{"compound": "PbTiO3", "space_group": "C2/c", "system": "Ti on Pb's site", "method": "HSE06 hybrid DFT", "remark": "further charges may be stable", "double donor level (+2/+1) above Ev [eV]": 2.91, "double donor level (+2/+1) below Ec [eV]": 0.94, "transition level (+1/-1) above Ev [eV]": 3.33, "transition level (+1/-1) below Ec [eV]": 0.52}
{"compound": "SrMgGe", "space_group": "Pnma", "system": "interstitial Mg, at the chemical potential limit most favorable to the defect", "method": "r2SCAN with HSE06 band edges", "remark": "further charges may be stable", "charge-state +2 formation energy (EF at the VB maximum) [eV]": 2.22, "charge-state +1 formation energy (EF at the VB maximum) [eV]": 2.59, "charge-state 0 formation energy (EF at the VB maximum) [eV]": 2.97}
{"compound": "beta-gallium oxide", "space_group": "C2/m", "system": "defect pair of Ca at the Ga position and Hf at the Ga position", "method": "HSE06 hybrid DFT", "complex binding energy for (Ca_Ga–Hf_Ga)[+1] formed from Ca_Ga[0] + Hf_Ga[+1] (> 0 is attractive) [eV]": 0.27, "complex binding energy for (Ca_Ga–Hf_Ga)[0] formed from Ca_Ga[-1] + Hf_Ga[+1] (> 0 is attractive) [eV]": 0.55}
{"compound": "BaSrAs6", "space_group": "Cm", "system": "(110) surface, ending in half a plane of As over Ba", "method": "r2SCAN+rVV10", "WF [eV]": 2.98}